DFT results

Crystal	System	Method	Remark	E_TS − E_IS, with the reactants adsorbed separately as the initial state [eV]
the reaction Rh(MeCp)(chd)* + H* → Rh(chd)* + MeCpH* on Rh(211) precovered with 11.2 H per nm²	1.78 nm² cell, MeCpH: 1-methylcyclopentadiene, chd: 1,3-cyclohexadiene	optB88-vdW//rev-vdW-DF2	the same calculation in rev-vdW-DF2 missed its lab check on clean surfaces' barriers; an adsorbate's ring lies on the surface, and has nearly left its metal; the barrier may be too low, as DFT didn't follow the whole path; only an estimate, as no saddle converged	1.15
reaction Ir(MeCp)* + H* → Ir* + MeCpH* on Ir(100)	MeCpH: 1-methylcyclopentadiene	rev-vdW-DF2	this method missed its lab check; only an estimate, as no saddle converged	2.01